Calculated properties

[DFT (r2SCAN)] amorphous In-Zn oxide (In:Zn = 1:1), O atom (bonded to 2 In and 2 Zn; 3.05 Å from the defect) at interstitial H (charge +1; as a hydroxyl; nearest metals In at 2.6 Å, In at 2.7 Å, In at 2.7 Å, In at 2.8 Å and In at 2.9 Å) (remark: such values missed their lab check; a learned potential made the glass): NQCC C_Q for ¹⁷O = 1.36 MHz, ηQ = 0.66
[r2SCAN on HSE06 geometries] HfO2 (Pca21), C on O's site next to F on O's site, charge +2, spin 1/2, on the O site with 3 Hf at a mean 2.10 Å and the O site with 3 Hf at a mean 2.10 Å, about C1 symmetry, nucleus: Hf with 7 O at 2.04 to 2.21 Å and 1 C at 2.85 Å, 2.85 Å from the atom with the most spin (remark: the electron may be partly the host's own): integrated spin magnetization in the atom's Voronoi volume = 0.009 electrons
[RPBE//rev-vdW-DF2] SiHCl3 adsorbed on Ni-terminated δ-Ni2Si(100) (axes b < a < c) precovered with 13.4 Si per nm², 1.05 nm² cell (remark: the same calculation in rev-vdW-DF2 missed its lab check on clean surfaces; an adsorbed state may be short-lived; it may split as it lands; it binds differently on the clean surface): shift in adsorption energy vs. the clean surface (positive if weaker) = 0.91 eV
[RPBE on r2SCAN geometries] zirconium disilicide (No. 63), Cr_Zr: magnetic moment on the Cr atom = 2.45 μB
[r2SCAN ΔSCF on r2SCAN+rVV10 geometries] AlN(10-10), with one OH on each top Al and one H on each top N, surface O atom (bonded to H and Al, and to Si of the adsorbate; donating an H bond to O; level with the adsorbate-free surface's top heavy atom) beside intact adsorbed SiH2Cl2, coverage 1.08 per nm² (remark: its lab check passed, but had no case like this; the surface is metastable, as it has a lower form): O 1s core ionization energy (relative to the vacuum level of the surface with no adsorbate, calibrated using one experimental peak) = 537.71 eV
[HSE06 on r2SCAN geometries] amorphous In-Ga-Zn oxide (In:Ga:Zn = 3:1:1), In atom (bonded to 4 O and 1 H; to 5 O without the defect; 2.09 Å from the defect) at an O vacancy holding one H (charge +1; as H on metal; the missing O was bonded to 3 In and 1 Zn; nearest metals In at 2.1 Å, In at 2.2 Å, Zn at 2.2 Å, In at 2.4 Å and Ga at 2.9 Å) (remark: such values missed their lab check, which had only other elements; a learned potential made the glass): ¹¹⁵In NQCC (C_Q) = -140 MHz
[DFT (PBEsol)] planar-constrained hexagonal h-ZnO with 16.7% of the cations replaced by Li and 16.7% by Y, stress-free, one quasi-random Zn32Li8Y8O48 cell (remark: not checked against measurements): relative energy with respect to the wurtzite phase = 63.2 meV per formula unit
[DLPNO-CCSD(T)/CBS//B3LYP-D4 plus ωB97M-V/SMD solvation] reaction of the HF2⁻ anion with SiF3–OSiH3 (model compound for SiO2) that cleaves the Si–O linkage in water, 3 further explicit waters, etchant at 1 mol/L, associative path (remark: this method missed its lab check; the change with temperature is unreliable): log10 of the Eyring rate constant per bond (s⁻¹) at 80 °C and 1 M etchant = 8.0